Calculations on a Ga atom (bonded to 4 O; 3.50 Å from the defect) at an O vacancy holding two H (charge +2; as one H on metal and a hydroxyl; the missing O was bonded to 2 In and 1 Ga; nearest metals Ga at 1.8 Å, In at 2.4 Å, Zn at 2.9 Å, In at 3.0 Å and In at 3.7 Å) in amorphous InGaZnO4 (cooled at 270 K/ps) with HSE06 on r2SCAN geometries (remark: such values missed their lab check; a learned potential made the glass) yield a quadrupole coupling C_Q of ⁷¹Ga of 23.2 MHz.